DFT results

Task: estimate the HSE06 on r²SCAN geometries result for GaAs (F-43m) at a substitutional Te doping level of 8.1×10²⁰ cm⁻³ (As-site dopant fraction x = 3.7%) (neutral dopants in a periodic supercell, undoped r2SCAN lattice parameters, without SOC) (remark: not checked against measurements).
Answer: Fermi energy measured from the bottom of the conduction band for rigid filling of the undoped host bands with as many electrons 0.765 eV and DOS(EF) of the pristine host under equivalent rigid-band electron doping 5.6e+21 per eV per cm³

Q: What does RPBE + a Boltzmann size-effect model give for LuIr3B2 (P6/mmm, no. 191) (J ∥ [11-20] on (0001), single crystal, Fuchs-Sondheimer-type diffuse surfaces with p = 0) (remark: not checked against measurements; its bulk resistivity comes from a calculation that missed its lab check; the phonons aren't converged; the lattice has imaginary phonons at 295 K in one or more functionals)?
A: The 295 K resistivity of a square nanowire, 5 nm × 5 nm cross-section is 180 μΩ·cm, the 295 K resistivity of a square nanowire, 10 nm × 10 nm cross-section is 146 μΩ·cm and the 295 K resistivity of a square nanowire, 20 nm × 20 nm cross-section is 130 μΩ·cm.

Q: What does r²SCAN+rVV10 on rescaled PBEsol geometries give for the copper impurity atom on the (110) facet of Mo (Im-3m, no. 229) (unreconstructed vicinal (5 4 -1) surface, steps along [1-11], terrace width 11.5 Å, one Cu atom per 8.1 Å of step length) (remark: not checked against measurements)?
A: The E_terrace − E_step (total energies at the most stable site of each kind, positive if the step is preferred) is 0.34 eV, the ΔE_step per unit step length (Cu, terrace → step) is -42 meV/Å, the base-10 logarithm of the occupation of the most favourable step site relative to the most favourable terrace site (dilute Boltzmann approximation, 25 °C) is 5.7, the base-10 logarithm of the occupation of the most favourable step site relative to the most favourable terrace site (dilute Boltzmann approximation, 200 °C) is 3.6 and the base-10 logarithm of the occupation of the most favourable step site relative to the most favourable terrace site (dilute Boltzmann approximation, 400 °C) is 2.5.

Q: What does r²SCAN+rVV10 give for m-HfO2(-111), initially bare, θ(HCl) = 1.5 nm⁻² (simulation cell with a 1.31 nm² cross-section parallel to the surface)?
A: The back bonds broken per computational cell is 0.0.

Q: What does PBEsol on HSE06 geometries give for the F-H pair (F_{i}–H_{i}) in monoclinic ZrO2 (charge -1, spin 1/2, about C1 symmetry, nucleus: Zr with 7 O at 2.06 to 2.23 Å, 3.42 Å from the atom with the most spin) (remark: this charge is never the stable one)?
A: The Voronoi spin population of the atom is 0.041 electrons.

Task: estimate the HSE06 on r²SCAN geometries result for a Zn atom (bonded to 4 O; to 5 O without the defect; 2.48 Å from the defect) at an O vacancy (charge 0; the missing O was bonded to 3 In and 1 Zn; nearest metals In at 1.5 Å, In at 2.0 Å, In at 2.4 Å, Zn at 2.5 Å and Zn at 3.1 Å) in amorphous InGaZnO4 (remark: such values missed their lab check; a learned potential made the glass).
Answer: QCC C_Q for Zn-67 23.3 MHz

Task: estimate the r²SCAN+rVV10 result for the etch step (*O)2Si(OH)2 + HF(g) → (*O)2SiF(OH) + H2O(g) (HF replacing OH, with a neighbouring group of the surface as the proton's relay) on hydroxylated low-quartz SiO2(0001) with 9.7 geminal Si-OH per nm² (simulation cell with a 1.44 nm² cross-section parallel to the surface).
Answer: d_Si-F (new bond, product) 1.59 Å and d_O-H (new bond, product) 0.96 Å

Q: What does PBEsol with a finer k-mesh on r²SCAN+rVV10 geometries give for the W/o-Hf0.5Zr0.5O2/W stack in short circuit ((001)-oriented Pca2_1 film, (110)-oriented metal) (8 cation planes thick, ordered alloy, bcc W strained to fit the film, abrupt single-domain model, polarization counted from cubic fluorite, with 1/2 O removed and 1/2 N added for each outermost cation at its top interface, at the top electrode) (remark: the same calculation in r2SCAN+rVV10 missed its lab check; includes any change in the interface's bonding)?
A: The change in electron Schottky barrier height on polarization reversal (P away from minus toward the electrode) is 0.42 eV.

Task: estimate the PBE0-D3(BJ)//ωB97X-D3(BJ) result for the SiCl3 + HCl abstraction channel of the gas-phase Cl + SiHCl3 reaction.
Answer: ΔHr(T = 298 K) -57.9 kJ/mol

Task: estimate the r²SCAN-D4//ωB97X-D3(BJ) result for the gas-phase ion-pair formation e⁻ + Ir(CO)2(NO) → Ir(CO)2⁻ + NO⁺ + e⁻ (remark: not checked against measurements).
Answer: thermodynamic threshold energy at 0 K 9.92 eV

Q: What does HSE06 on r²SCAN geometries give for an O atom (bonded to 1 In and 3 Zn; 3.73 Å from the defect) at interstitial H (charge +1; as a hydroxyl; nearest metals In at 2.5 Å, Zn at 2.5 Å, Zn at 2.5 Å, Zn at 2.7 Å and In at 2.8 Å) in amorphous mixed oxide of indium, gallium and zinc in the atomic proportions 1:1:4 (remark: such values missed their lab check; a learned potential made the glass; includes a lasting rearrangement of the glass)?
A: The C_Q(¹⁷O) is 3.06 MHz.

Task: estimate the scalar-relativistic LDA result for a two-atom system of uncharged Rb and Pt in free space (most stable electronic state found, E = 0 for the dissociated atoms) (remark: not checked against measurements).
Answer: V(r = 0.8 Å) 619.5 eV, V(r = 0.9 Å) 377.0 eV and V(r = 1 Å) 231.2 eV

Task: estimate the rev-vdW-DF2//r²SCAN+rVV10 result for the reaction Hf(OtBu)4 → Hf(OtBu)3* + OtBu* (Hf(OtBu)4 = tetrakis(tert-butoxo)hafnium) at a full inhibitor layer of butylphosphonic acid (bound by BuPO3H2 → PC4H10O3* + ½ H2; 5.4 per nm²) on bare Cu(111) (1.48 nm² cell) (remark: not checked against measurements; a structure isn't fully relaxed; a surface atom is drawn up, over an unknown barrier; from a constrained structure, not a true saddle; its electronic state is in doubt).
Answer: ETS relative to the separated reactants 3.62 eV, surface reaction barrier starting from the adsorbed state 4.14 eV and transition-state destabilization by the inhibitor (positive if raised), inhibited minus uninhibited surface at their respective best sites 3.97 eV

Task: estimate the CCSD(T) with measured sublimation enthalpies and rev-vdW-DF2's formation energy of the solid result for the reaction 11/2 AlH3(N(CH3)3)(g) + TaCl5(g) → Al3Ta(s) + 5/2 AlHCl2(g) + 11/2 N(CH3)3(g) + 7 H2(g).
Answer: reaction enthalpy at 298 K -1.56 eV

Task: estimate the transition-state theory on rev-vdW-DF2//r²SCAN+rVV10 result for bis(acetylacetonato)dicarbonylruthenium adsorbed on β-Si3N4(0001) with 6.0 OH/nm² and 6.0 NH/nm² (1.50 nm² periodic slab, gas held at 10 Pa) (remark: not checked against measurements; the slab has a lower form).
Answer: log10 of the equilibrium fractional coverage of the molecular (non-dissociated) precursor state at 250 °C, ignoring its reactions -9.4

Q: What does TASK on r²SCAN geometries give for β-Ga2O3 (C2/m) with substitutional Cl_O at a concentration of 1.6×10²¹ cm⁻³ (2.78% of O sites) (neutral impurity under periodic boundary conditions, site surrounded by 3 Ga (1 being tetrahedral), site-symmetry group m (Cs), cell held at the undoped r2SCAN lattice, without spin-orbit coupling) (remark: not checked against measurements)?
A: The VBM shift upon doping, with host-core alignment is -0.004 eV, the spectral weight PKm(k) of the valence band edge state is 93 %, the Cl-projected weight of the valence-band edge is 2.5 %, the doping-induced conduction band edge shift (aligned at the host cores) is -0.055 eV, the Bloch spectral weight of the CB edge is 97 % and the CBM weight on Cl is 1.1 %.

Q: What does LAK on r²SCAN geometries give for a Zn atom (bonded to 4 O; 3.79 Å from the defect) at interstitial H (charge -1; as H on metal; nearest metals Ga at 1.5 Å, Ga at 1.9 Å, Ga at 3.1 Å, Ga at 3.6 Å and In at 3.8 Å) in amorphous In-Ga-Zn oxide (In:Ga:Zn = 2:3:1) (remark: such values missed their lab check; a learned potential made the glass; usually not the lowest form at this charge; includes a lasting rearrangement of the glass)?
A: The QCC C_Q for Zn-67 is 12.3 MHz.

Task: estimate the ωB97M-V/SMD//B3LYP-D4 result for the second Si–N cleavage intermediate of Si(NH2)2F-NHSiH3 (SiN_x cluster model) in aqueous medium with H3PO4 as the attacking reagent (3 further explicit waters, etchant at 1 mol/L, associative path; at this point: adduct).
Answer: Wiberg bond index of the Si–N bond to the leaving group 0.82, IAO atomic charge at the Si centre 1.85 e, intrinsic atomic orbital (IAO) charge of the departing nitrogen -1.18 e and Wiberg bond order (WBO) of the new silicon–oxygen bond 0.67

Task: estimate the r²SCAN+rVV10 result for Pt(MeCp)Me3 adsorbed on Ir(111), with a quarter layer of O in fcc hollows (2×2) (coverage 0.98 per nm², intact).
Answer: net Bader charge of the adsorbate 0.35 e and work function change upon adsorption -1.61 eV

Q: What does r²SCAN ΔSCF on r²SCAN+rVV10 geometries give for an O atom (bonded to H and Si, and to Ru of the surface) of intact adsorbed SiMe3(OH) on Ru(0001) (clean surface) (adsorption density 0.99 nm⁻²) (remark: its lab check passed, but had no case like this)?
A: The O 1s binding energy (referenced to the Fermi level, calibrated to one measured line) is 532.41 eV.

Task: estimate the r²SCAN + transition-state theory result for interstitial H in amorphous In-Ga-Zn oxide (In:Ga:Zn = 10:1:1) (177-atom sample no. 5) (remark: a learned potential made the glass; the activation energy is too high, to judge by measurements).
Answer: Ea from an Arrhenius fit of the defect diffusivity over 100–400 °C, charge state +1 1.21 eV and lg(D0 / cm² s⁻¹), charge state +1, Arrhenius fit over 100–400 °C -1.3

Q: What does HSE06 (partly with r²SCAN force constants) + T-matrix and Boltzmann transport give for B at the Zn position in sphalerite ZnSe (+1 charge state, 1 × 10²⁰ defects per cm³, excluding phonon scattering by free carriers) (remark: the same calculation in r2SCAN missed its lab check on dopants that give free carriers; the defect's scattering is probably a little low)?
A: The κL (300 K, boundary MFP 20 nm) is 3.44 W m-1 K-1, the κL (300 K, boundary MFP 100 nm) is 6.44 W m-1 K-1 and the κL (300 K, boundary MFP 1000 nm) is 10.6 W m-1 K-1.

Task: estimate the harmonic transition-state theory on RPBE//rev-vdW-DF2 result for the reaction SiHI3* → SiHI2* + I* on Si-terminated C49-TiSi2(021) (axes a < c < b) (remark: the surface itself rearranges; the saddle is mainly another motion than the bond's breaking).
Answer: log10 of the reverse rate coefficient in s⁻¹ per surface site at 300 °C, for unit coverages of the reacting species 2.8

Q: What does HSE06 on r²SCAN+rVV10 geometries give for a free-standing (001) film of 7 cation layers cut from θ (C2/m) Al2O3 (indexed on a 11.8 × 2.9 × 5.6 Å cell, bare) (remark: not checked against measurements)?
A: The γ_surf (mean of both faces) is 1.75 J m⁻², the energy relative to the bulk α (corundum, R-3c) phase is 311.6 meV per cation, the energy of the crystal that it was cut from relative to the bulk α (corundum, R-3c) phase is 44.9 meV per cation and the magnitude of the vacuum-level step across the film is 1.81 eV.